When BaRuZn3 (Pm-3m) is calculated with r2SCAN, the interband ε_2 at 0.5 eV is 38, the interband ε_2 at 0.75 eV is 42, the interband ε_2 at 1 eV is 23, the interband ε_2 at 1.25 eV is 7.8, the interband ε_2 at 1.5 eV is 4.3 and the interband ε_2 at 2 eV is 8.2.
When AuZn₂Sn₄ (R3̄m) is calculated with r2SCAN, the worst-axis ρ_0λ is 21.0 ×10⁻¹⁶ Ω m².
We ran r2SCAN on CaAgPdF₆ (C2/c) (remark: Some of its fitted couplings may be false, so none of these values can be relied on) and found that its θ_CW is 6.1 K.
When BiTeSe (C2/m) is calculated with r2SCAN+rVV10, the bandgap pressure coefficient α_P is -74.6 meV/GPa, the calculated volume deformation potential of the band gap a_V is 2.24 eV, the calculated volume deformation potential of the minimum direct band gap is 2.71 eV and the bulk modulus of elasticity is 30.0 GPa.
We ran r2SCAN+rVV10 on Ba6Bi2PSe (P21/c) and found that its electronic density of states N(E_F) with SO coupling is 0.36 per eV per atom.
We ran r2SCAN on NaLi4F6 (Cmcm) and found that its net magnetization is 0.12 T and its Fermi-level spin polarization is -100 %.
We ran r2SCAN on cubic Pb2ScTaO6 (Fm-3m) and found that its mass per unit volume is 9.09 g/cm^3.
We ran r2SCAN with spin–orbit coupling on FeCoIrAl (F4̄3m) and found that its orbital contribution to the Fe magnetic moment with spins oriented along the a axis is 0.070 μB, its orbital contribution to the Co magnetic moment with spins oriented along the a axis is 0.020 μB and its orbital contribution to the Ir magnetic moment with spins oriented along the a axis is 0.032 μB.
When RbKHfO₃ (C2/c) is calculated with r2SCAN, the average Bader volume of Rb is 28.1 Å³, the average Bader volume of K is 19.1 Å³, the average Bader volume of Hf is 11.7 Å³ and the average Bader volume of O is 18.7 Å³.
We ran r2SCAN on Mo2BC (Cmcm) and found that its interband ε_2 at 0.5 eV is 49, its interband ε_2 at 0.75 eV is 37, its interband ε_2 at 1 eV is 35, its interband ε_2 at 1.25 eV is 37, its interband ε_2 at 1.5 eV is 33 and its interband ε_2 at 2 eV is 38.
When β-Ti₂Se is calculated with r2SCAN, the compression modulus is 136 GPa.
We ran r2SCAN on weberite-type Ag₂Te₂O₇ and found that its electron occupation of the 2p subshell per oxygen atom is 4.9 and its O 2p-band center vs. E_F (occupied states) is -4.16 eV.